Calculated properties

Compound, Space group, Case, Theory, Work function φ [eV]
(010) monoclinic Cu3Co3Ta2 surface, Cm, 9.0-Å-thick slab, r2SCAN, 4.50
(001) monoclinic Ru6Ta5Zr surface, P2/m, 20.4-Å-thick slab, PBEsol, 4.68